According to DFT-r2SCAN, ZrAgRb2OF5 in I4mm has a cell volume per atom of 18.0 Å³ per atom.
At the DFT-HSE06 level, Nb2InLuO8 in Cm shows a calculated band gap of 4.93 eV.